Simulation summary

DFT (LDA) run on Ni2CuIn2 [P-3m1], (10-10) surface, 10.7 Å film (remark: doubtful: it includes the strain energy of another functional's geometry) finished: surface formation energy = 1.78 J m⁻²
PBEsol+D3(BJ) run on Ca3Ga4Al2 [C2/m], (010)-oriented surface, 8.8 Å slab (remark: doubtful: it includes the strain energy of another functional's geometry) finished: surface formation energy = 1.37 J m⁻²
DFT-r2SCAN run on ordered Mg0.5Zn0.5Te [I-42d], (110)-oriented surface, 6.7 Å slab finished: surface formation energy = 0.37 J m⁻²
BLYP run on LaRh4Sn6 [I-42m], (001) surface, 14.4 Å film (remark: doubtful: it includes the strain energy of another functional's geometry) finished: surface formation energy = 0.49 J m⁻²